- ordered Ga0.5Al0.5As (Pmn2_1, orthorhombic): PBEsol+D3(BJ) ΔHf -0.3 eV atom⁻¹
- Ni7Si4 (P-6m2): MACE-MPA-0 (machine-learned potential) ΔHf -0.5 eV atom⁻¹